{"compound": "CrPt5", "system": "(010)-cut slab, approximately 12 Å thick, with Au on the outermost Pt sites", "method": "LDA", "density of states N(E) averaged over approximately E_F ± 0.2 eV [states/eV per atom]": 0.971, "spin polarization near the Fermi level [%]": 49.70, "largest local magnetic moment (spin contribution) [Bohr magnetons]": 2.795}
{"compound": "tetragonal TaAuAl", "space_group": "P4/nmm", "system": "(100) surface plane, 8.5 Å thick layer", "method": "r2SCAN+SOC", "density of states N(E) averaged over approximately E_F ± 0.2 eV [states/eV per atom]": 0.552}
{"compound": "tetragonal Co2PtNi2Al5", "space_group": "P4/mmm", "system": "(110) surface plane, 8.0 Å thick layer", "method": "r2SCAN+rVV10", "density of states N(E) averaged over approximately E_F ± 0.2 eV [states/eV per atom]": 0.502}
{"compound": "rhombohedral InBi2Se4", "space_group": "R-3m", "system": "freestanding sheet, 1-layer-thick film", "method": "LDA", "density of states N(E) averaged over approximately E_F ± 0.2 eV [states/eV per atom]": 0.666}